First-principles data

diffusion of titanium along the Σ5 (310)[001] symmetrical tilt grain boundary in body-centered cubic molybdenum was studied in DFT-r2SCAN (remark: this method missed its lab check), where its segregation energy from its most stable site in bulk Mo (negative if bound) equals 0.05 eV.